Computed values

tungsten mononitride (10$\bar{1}$0) in P6$_{3}$mc, 10.0 Å thin film by MACE-MPA-0 (machine-learned potential) → surface energy σ 1.8 J/m²
Cu$_{5}$Ni (100) in C2/m, 11.4 Å thin film by r2SCAN meta-GGA (remark: doubtful: it includes the strain energy of another functional's geometry) → surface energy σ 1.8 J/m²
rock-salt magnesium selenide (110) in Fm$\bar{3}$m, 3.9 Å thin film by MACE-MPA-0+D3(BJ) (machine-learned potential) → surface energy σ 0.8 J/m²
PbHgBa (001) in C2/m, 6.1 Å thin film by DFT (PBEsol) → surface energy σ 0.5 J/m²
cesium lead bromide (100) in I4/mcm, 8.1 Å thin film by DFT (PBEsol) → surface energy σ 0.1 J/m²
Sn$_{8}$AuPt (010) in C222, 17.6 Å thin film by SevenNet-0 (machine-learned potential) → surface energy σ 0.2 J/m²
WTl$_{2}$Cl$_{6}$ (111) in Fm$\bar{3}$m, 11.6 Å thin film by PET-OMAD-S (machine-learned potential) → surface energy σ 0.1 J/m²
AlMo$_{2}$WN$_{4}$ (010) in Cm, 7.7 Å thin film by PET-OMAD-S (machine-learned potential) (remark: doubtful: the cell isn't fully relaxed) → surface energy σ 1.5 J/m²
AlLiSi (001) in P4/nmm, 13.2 Å thin film by rev-vdW-DF2 (remark: doubtful: it includes the strain energy of another functional's geometry) → surface energy σ 0.5 J/m²
NaCuCl2 in P3m1, (11-20) surface, 8.1 Å film by DFT (PBE) → surface energy σ 0.0 J/m²
SnGeSTe (010) in Cm, 6.3 Å thin film by PET-MAD-S 1.6 (machine-learned potential) → surface energy σ 0.4 J/m²
Al2Cu in Pmmm, (110) surface, 4.3 Å film by AM05 (remark: doubtful: it includes the strain energy of another functional's geometry) → surface energy σ 1.2 J/m²
TiHgN$_{2}$ (11$\bar{2}$0) in P3m1, 3.4 Å thin film by DFT-LDA (remark: doubtful: it includes the strain energy of another functional's geometry) → surface energy σ 1.1 J/m²
In$_{2}$CTe (11$\bar{2}$0) in R3m, 8.0 Å thin film by PBE+D4 (remark: doubtful: it includes the strain energy of another functional's geometry) → surface energy σ 0.6 J/m²
2H-aluminum phosphide (10$\bar{1}$0), 6.7 Å thin film by DFT-LDA → surface energy σ 0.9 J/m²
FeCo2 in I4/mmm, (001) surface, 5.3 Å film by DFT-LDA (remark: doubtful: it includes the strain energy of another functional's geometry) → surface energy σ 3.3 J/m²
Fe2CoNi2 in I4/mmm, (110) surface, 7.0 Å film by MACE-MPA-0 (machine-learned potential) → surface energy σ 2.5 J/m²
B31 nickel monosilicide (110), 4.2 Å thin film by vdW-DF2 (remark: doubtful: it includes the strain energy of another functional's geometry) → surface energy σ 1.4 J/m²
ordered AlAs$_{0.5}$Sb$_{0.5}$ (11$\bar{2}$0) in R3m, 8.4 Å thin film by PET-OMAD-S (machine-learned potential) → surface energy σ 0.6 J/m²
D019 GaTi$_{3}$ (0001), 20.7 Å thin film by r2SCAN meta-GGA → surface energy σ 2.1 J/m²
hcp Mg in P63/mmc, (0001) surface, 7.7 Å film by DFT-LDA (remark: doubtful: it includes the strain energy of another functional's geometry) → surface energy σ 0.6 J/m² [experimental value: Mg (P63/mmc): mean surface energy = 0.79 J/m²]
ordered Cd$_{0.8}$Zn$_{0.2}$Te (100) in Imm2, 4.6 Å thin film by DFT (PBE) → surface energy σ 0.2 J/m²
PtNiZn2 in Pmmm, (110) surface, 10.7 Å film by PET-OMat-S (machine-learned potential) → surface energy σ 1.3 J/m²
CoAgAl2 in P4/mmm, (110) surface, 6.1 Å film by MACE-MPA-0 (machine-learned potential) → surface energy σ 1.3 J/m²
NiCoFe$_{2}$ (100) in I4/mmm, 7.3 Å thin film by SevenNet-l3i5 (machine-learned potential) → surface energy σ 2.7 J/m²
ordered CdS$_{0.5}$Se$_{0.5}$ (010) in Pmc2$_{1}$, 21.9 Å thin film by DFT (PBEsol) → surface energy σ 0.3 J/m²
ordered Cd$_{0.5}$Hg$_{0.5}$S (11$\bar{2}$0) in P3m1, 4.1 Å thin film by rev-vdW-DF2 → surface energy σ 0.3 J/m²
Hf$_{3}$Ge$_{2}$ (100) in P4/mbm, 14.2 Å thin film by rev-vdW-DF2 (remark: doubtful: it includes the strain energy of another functional's geometry) → surface energy σ 2.4 J/m²
HfTiSi2 in Pmc21, (010) surface, 15.4 Å film by PET-OMAD-S (machine-learned potential) → surface energy σ 2.4 J/m²
ordered ZnS$_{0.75}$Se$_{0.25}$ (010) in Cm, 5.8 Å thin film by PET-OMAD-S (machine-learned potential) → surface energy σ 0.4 J/m²
B1 silver chloride (110), 21.2 Å thin film by PW91 (remark: doubtful: it includes the strain energy of another functional's geometry) → surface energy σ 0.3 J/m²
AlAgSSe (010) in Cc, 12.2 Å thin film by PET-OMAD-S+D3(BJ) (machine-learned potential) → surface energy σ 0.7 J/m²